Crystal & Symmetry & Method & Result \\
\hline
La2ScSbO7 & Imma, No. 74 & r2SCAN meta-GGA & root-mean-square displacement of lanthanum atoms along a at 298 K 0.074 Å; square root of the b-axis mean-square displacement of La at 298 K 0.075 Å; La c-axis RMS displacement at 298 K 0.076 Å; root-mean-square displacement of scandium atoms along a at 298 K 0.067 Å; square root of the b-axis mean-square displacement of Sc at 298 K 0.064 Å; Sc c-axis RMS displacement at 298 K 0.063 Å \\
BaLaCuSe3 & Pnma & r²SCAN+rVV10 & root-mean-square displacement of barium atoms along a at 298 K 0.123 Å; square root of the b-axis mean-square displacement of Ba at 298 K 0.090 Å; Ba c-axis RMS displacement at 298 K 0.104 Å; root-mean-square displacement of lanthanum atoms along a at 298 K 0.086 Å; square root of the b-axis mean-square displacement of La at 298 K 0.082 Å; La c-axis RMS displacement at 298 K 0.106 Å \\